Computed values

Compound & Space group & Case & Functional & Remark & Energy of formation [eV/atom] \\
\hline
Al4P3As & Amm2 & - & DFT (PBEsol) & - & -0.53 \\
defect chalcopyrite Ga2ZnSe4 & I-4, No. 82 & - & DFT (PBE) & - & -0.64 \\
monoclinic Ga3InHg2Se8 & C2, No. 5 & - & DFT (LDA) & doubtful: it includes the strain energy of another functional's geometry & -0.46 \\
rhombohedral GaInSbAs & R3m, No. 160 & - & DFT (PBEsol) & - & -0.16 \\
tetragonal BiNbTa2Na4O12 & I4/mmm, No. 139 & - & DFT (PBEsol) & doubtful: it includes the strain energy of another functional's geometry & -2.28 \\
orthorhombic SiTeS & I212121, No. 24 & - & PW91 & - & -0.30 \\
HfTiVN3 & P3m1 & - & LAK & doubtful: it includes the strain energy of another functional's geometry & -1.55 \\
Hf3ZrO8 & I-42m & - & revPBE & doubtful: it includes the strain energy of another functional's geometry & -3.35 \\
rhombohedral Ni2Co2Ru & R-3m, No. 166 & - & DFT (r2SCAN) & doubtful: it includes the strain energy of another functional's geometry & 0.12 \\
rhombohedral Ti7C3N4 & R3m, No. 160 & - & vdW-DF-cx & doubtful: it includes the strain energy of another functional's geometry & -1.57 \\
In2TeSe & R3m & sheet, 1 layer & r2SCAN+D3(BJ) & - & -0.48 \\
TiZr3Te4P2 & - & two-dimensional crystal & PET-OMAD-S (machine-learned potential) & - & -1.10 \\
rhombohedral VLiO2 & R-3m, No. 166 & - & AM05 & - & -2.30 \\
Sn2SeTe & C2/m & - & DFT (PBEsol) & - & -0.35 \\
tetragonal Mg2SO & I-42d, No. 122 & - & DFT (r2SCAN) & doubtful: it includes the strain energy of another functional's geometry & -2.11 \\
monoclinic Sb4Se5S & Cm, No. 8 & - & PET-OMAD-S (machine-learned potential) & doubtful: it includes the strain energy of another functional's geometry & -0.25 \\
orthorhombic Al2GaAs3 & Imm2, No. 44 & - & PBE+D4 & - & -0.39 \\
HfZrTiN3 & Imm2 & - & DFT (PBE) & doubtful: it includes the strain energy of another functional's geometry & -1.89 \\
orthorhombic TaLaN2O & Fmmm, No. 69 & - & DFT (PBEsol) & - & -2.10 \\
Nb2Cd3SbP3 & R3m & - & DFT (r2SCAN) & - & -0.03 \\
MgZnO2 & Pm & - & DFT (PBE) & - & -2.01 \\
monoclinic W3ZrTe8 & Pm, No. 6 & - & rVV10 & - & -0.13 \\
orthorhombic TiHfSi2 & Pmc21, No. 26 & - & SevenNet-0 (machine-learned potential) & - & -0.81 \\
tetragonal NiTiSi & P4/nmm, No. 129 & - & DFT (LDA) & doubtful: it includes the strain energy of another functional's geometry & -0.84 \\